Simulation summary

Re on W's site beside O on Se's site in free-standing monolayer 2H-WSe2
functional: rev-vdW-DF2
remark: a lower bound, as the guest's own compounds aren't counted; not checked against measurements
formation energy when neutral (W-rich, with Re from hcp Re and O from O2 gas): -0.85 eV
formation energy when neutral (Se-rich, with Re from hcp Re and O from O2 gas): -1.59 eV

C_Te in free-standing monolayer 2H-MoTe₂
functional: HSE06
remark: not checked against measurements
formation energy when neutral (from graphite and solid Te): 2.68 eV

N_S defect in freestanding single-layer 2H-MoS₂ at +4% biaxial strain
functional: HSE06
remark: a lower bound, as the guest's own compounds aren't counted; not checked against measurements
formation energy when neutral (Mo-rich, with N from N2 gas): 1.16 eV
formation energy when neutral (S-rich, with N from N2 gas): 2.54 eV

Te on Se's site in free-standing monolayer 1T-PtSe2
functional: rev-vdW-DF2
remark: a lower bound, as the guest's own compounds aren't counted; not checked against measurements
formation energy when neutral (Pt-rich, with Te from solid Te): -0.28 eV
formation energy when neutral (Se-rich, with Te from solid Te): 0.16 eV

Pt-substitutional Rh in freestanding ML 1T-PtS₂
functional: r²SCAN+rVV10
remark: a lower bound, as the guest's own compounds aren't counted; not checked against measurements
formation energy when neutral (Pt-rich, with Rh from fcc Rh): 0.65 eV
formation energy when neutral (S-rich, with Rh from fcc Rh): -0.46 eV

Nb_W with adjacent adsorbed H in monolayer 2H-WS₂ without substrate
functional: r²SCAN+rVV10
remark: the same atoms are lower as another defect; not checked against measurements
formation energy when neutral (from bcc Nb, H2 gas and bcc W): -0.38 eV

Cu_Mo in free-standing monolayer 2H-MoSe₂
functional: HSE06
remark: a lower bound, as the guest's own compounds aren't counted; not checked against measurements
formation energy when neutral (Mo-rich, with Cu from fcc Cu): 5.17 eV
formation energy when neutral (Se-rich, with Cu from fcc Cu): 2.86 eV

Cr_B in free-standing monolayer h-BN
functional: HSE06
remark: depends on the cell's size; a hybrid suits the metal reservoir poorly; not checked against measurements
formation energy when neutral (from bcc Cr and α-B): 4.58 eV